Relaxed structures from a DFT study of these cases:
- an O vacancy with added F near the interface of Al2O3 on GaN(0001)
- an O vacancy near the interface of Al2O3 on GaN(0001)

They can include metastable forms and reference structures, such as a clean host or a free molecule. Learned potentials proposed many of the starting structures, and made any amorphous part.

A periodic cell (Al52FGa75H4N75O78, charge -1), relaxed in HSE06:
285
Lattice="11.4785 0 0 -0.4415 11.47 0 -0.3313 -0.3754 23.6772" pbc="T T T"
N 7.874 5.498 0.03
N 0.797 10.096 0.036
N 8.751 2.453 0.103
N 2.532 4.003 0.083
N 10.965 4.785 0.098
N 4.76 6.266 0.146
N 6.975 8.557 0.137
N 6.548 0.174 0.226
N 0.346 1.687 0.186
N 1.694 7.064 0.239
N 3.914 9.371 0.173
N 10.059 7.832 0.27
N 9.16 10.887 0.27
Ga 5.169 1.485 0.671
Ga 2.166 2.193 0.702
Ga 7.368 3.738 0.661
Ga 4.322 4.474 0.737
Ga 2.553 10.628 0.734
Ga 8.31 0.73 0.844
Ga 10.486 3.011 0.752
Ga 1.229 5.245 0.786
Ga 9.592 6.003 0.78
Ga 6.566 6.751 0.751
Ga 3.495 7.575 0.796
Ga 0.352 8.359 0.819
Ga 5.679 9.828 0.812
Ga 10.969 11.34 0.792
Ga 8.697 9.079 0.868
N 5.198 1.438 2.66
N 2.124 2.195 2.669
N 10.516 2.967 2.706
N 7.411 3.723 2.663
N 4.321 4.486 2.699
N 1.24 5.259 2.728
N 9.628 6.011 2.732
N 6.545 6.784 2.712
N 3.452 7.561 2.735
N 5.662 9.852 2.749
N 2.553 10.62 2.697
N 10.964 11.372 2.732
N 8.301 0.687 2.77
N 0.367 8.329 2.753
N 8.737 9.087 2.791
Ga 3.445 0.93 3.34
Ga 5.654 3.212 3.323
Ga 2.562 3.971 3.346
Ga 7.856 5.495 3.341
Ga 4.777 6.269 3.339
Ga 6.521 0.18 3.362
Ga 0.365 1.693 3.355
Ga 8.742 2.479 3.361
Ga 10.954 4.743 3.371
Ga 1.687 7.04 3.376
Ga 10.072 7.798 3.374
Ga 6.97 8.564 3.391
Ga 3.882 9.355 3.358
Ga 0.809 10.11 3.392
Ga 9.193 10.878 3.392
N 6.535 0.17 5.31
N 3.44 0.923 5.298
N 0.364 1.679 5.311
N 8.759 2.456 5.317
N 5.66 3.211 5.283
N 2.558 3.967 5.301
N 10.957 4.732 5.32
N 7.866 5.505 5.291
N 4.777 6.277 5.288
N 1.681 7.031 5.319
N 10.078 7.796 5.32
N 6.981 8.578 5.332
N 3.882 9.352 5.305
N 0.802 10.098 5.332
N 9.204 10.87 5.338
Ga 5.201 1.434 5.946
Ga 7.425 3.727 5.937
Ga 4.329 4.488 5.912
Ga 9.63 6.011 5.949
Ga 6.548 6.782 5.932
Ga 3.453 7.559 5.927
Ga 8.306 0.667 5.957
Ga 2.12 2.188 5.973
Ga 10.529 2.949 5.976
Ga 1.241 5.244 5.964
Ga 0.362 8.312 5.972
Ga 8.763 9.079 5.965
Ga 5.648 9.857 5.953
Ga 2.559 10.616 5.979
Ga -0.509 11.372 5.996
N 8.311 0.651 7.909
N 5.191 1.431 7.892
N 2.114 2.18 7.932
N 10.544 2.928 7.936
N 7.436 3.725 7.881
N 4.328 4.495 7.852
N 1.235 5.232 7.918
N 9.632 6 7.891
N 6.563 6.795 7.871
N 3.457 7.565 7.861
N 0.369 8.299 7.91
N 8.784 9.076 7.909
N 5.647 9.864 7.899
N 2.549 10.613 7.926
N -0.05 -0.117 7.951
Ga 8.757 2.437 8.526
Ga 5.654 3.222 8.483
Ga 2.584 3.963 8.536
Ga 7.869 5.516 8.539
Ga 4.786 6.289 8.467
Ga 1.703 7.034 8.529
Ga 6.996 8.596 8.499
Ga 3.875 9.343 8.543
Ga 6.529 0.182 8.553
Ga 3.436 0.915 8.596
Ga 0.374 1.643 8.644
Ga 10.931 4.733 8.565
Ga 10.098 7.769 8.576
Ga 0.81 10.048 8.645
Ga 9.219 10.86 8.572
N 5.659 3.244 10.4
N 4.81 6.305 10.381
N 1.755 6.982 10.445
N 7.003 8.642 10.429
N 6.509 0.221 10.504
N 8.76 2.436 10.46
N 2.616 3.955 10.495
N 10.903 4.726 10.535
N 7.839 5.517 10.496
N 10.088 7.732 10.504
N 3.862 9.352 10.487
N 9.243 10.862 10.526
N 3.414 0.922 10.555
N 0.826 9.974 10.599
N 0.369 1.605 10.655
Ga 7.416 3.71 11.02
Ga 4.395 4.546 11.037
Ga 1.252 5.225 10.991
Ga 8.802 9.066 11.036
Ga 5.644 9.887 11.05
Ga 10.496 2.918 11.122
Ga 6.528 6.844 11.051
Ga 3.49 7.543 11.075
Ga 8.308 0.652 11.154
Ga 5.173 1.516 11.157
Ga 2.141 2.219 11.246
Ga 2.542 10.6 11.225
Ga 9.562 6.02 11.256
Ga -0.473 11.205 11.31
Ga 0.405 8.095 11.43
H 8.367 0.646 12.697
O 1.134 5.099 12.828
O 6.56 7.354 12.818
O 4.881 1.978 12.909
O 7.348 3.406 12.857
O 4.784 4.774 12.87
O 3.841 7.4 12.886
O 9.024 8.951 12.896
O 5.324 9.909 12.866
O 10.376 3.062 13.05
O 1.821 2.576 13.086
O 9.014 6.142 13.11
O 2.574 10.934 13.122
O -0.224 10.652 13.177
Al 5.644 3.356 13.674
Al 8.089 7.653 13.668
Al 0.443 3.727 13.777
Al 0.815 6.564 13.826
Al 5.238 8.276 13.795
Al 8.738 2.918 13.855
Al 4.182 10.791 13.913
Al 3.953 5.952 13.974
Al 10.377 9.286 14.045
Al 1.613 -0.107 14.367
Al 2.744 2.656 14.611
F 0.256 8.112 14.594
O -0.345 5.338 14.749
O 8.594 1.362 14.752
O 2.347 6.249 14.793
Al 9.285 5.751 14.91
O 6.899 8.602 14.858
O 5.441 0.43 14.996
O 0.286 1.01 15.023
O 4.027 3.866 14.997
O 5.052 6.803 15.048
O 4.199 9.341 14.953
O 9.406 7.641 15.094
O 6.556 2.996 15.221
O 8.953 4.011 15.176
O 9.411 10.265 15.234
O 2.953 1.043 15.263
Al 10.083 0.539 15.359
O 1.225 3.344 15.42
Al 6.938 1.169 15.553
O 1.124 10.227 15.641
O 7.471 5.911 15.661
Al 7.91 9.606 15.942
Al 6.445 7.295 16.118
Al 7.437 4.207 16.294
Al 4.409 0.878 16.468
Al -0.178 4.948 16.526
O 7.212 11.088 16.512
Al 0.562 1.959 16.621
Al 2.321 6.463 16.552
Al 3.975 9.136 16.643
Al 4.359 4.05 16.744
O 10.305 1.299 16.908
O 9.715 5.804 16.906
O 2.495 8.183 16.939
Al 9.588 7.591 17.019
Al 1.034 9.281 17.002
O 0.741 6.23 17.129
O 7.932 8.279 17.118
O 6.094 1.42 17.17
O 3.821 2.451 17.276
O 5.266 8.047 17.334
O 5.934 4.542 17.409
O 10.807 8.867 17.404
O 3.907 10.756 17.424
O -0.187 3.466 17.506
O 3.273 5.278 17.462
O 8.487 3.79 17.761
Al 7.116 0.366 18.038
Al 9.578 2.446 18.017
O 1.472 1.42 18.11
O 1.592 9.902 18.615
O 8.458 1.178 18.746
Al 9.07 5.33 18.662
Al 3.312 2.365 18.962
O 9.698 7.188 18.955
Al 5.055 7.684 19.056
Al 10.28 9.299 19.088
Al 1.513 0.034 19.244
Al 5.899 4.652 19.232
O 5.874 10.782 19.207
O 2.112 3.692 19.322
O 8.68 10.104 19.342
Al 4.038 10.657 19.319
O -0.639 11.014 19.312
Al 0.289 3.437 19.377
Al 2.924 5.331 19.374
O 10.536 2.169 19.531
O 10.686 4.921 19.475
O 4.657 6.023 19.477
O 1.694 6.648 19.541
O 3.743 8.81 19.456
O 3.38 0.649 19.589
Al 9.83 0.481 19.656
O 4.805 3.287 19.688
O 7.556 5.197 19.706
Al 1.936 8.441 19.69
Al -0.184 6.639 19.758
Al 7.095 9.692 19.837
O 6.486 8.099 19.926
O 0.092 8.481 20.063
O 1.556 -0.228 21.163
O 0.545 3.602 21.308
O 3.056 5.115 21.307
O 3.954 10.644 21.305
O 9.299 0.616 21.398
O 6.728 2.091 21.353
O 5.824 4.774 21.525
O 10.784 6.315 21.528
O 2.018 8.688 21.491
O 3.409 2.293 21.564
Al 5.241 2.946 21.562
O 8.963 3.848 21.586
Al 7.62 5.132 21.64
O 7.234 9.761 21.612
Al 3.16 0.474 21.68
O 8.027 6.927 21.716
O 4.83 7.656 21.749
O 10.031 9.27 21.74
Al 0.462 9.623 21.766
Al 8.347 2.128 21.889
Al 2.236 3.64 21.873
Al 10.613 4.518 21.876
Al 6.634 8.072 21.871
Al 4.489 5.901 21.95
Al 3.662 9.022 21.989
Al 9.644 7.524 22.118
Al 8.756 10.472 22.128
H 0.002 1.288 22.845
H 6.254 -0.226 22.884
H 1.352 6.715 22.898
N 3.102 0.516 23.655
N 5.269 2.867 23.651
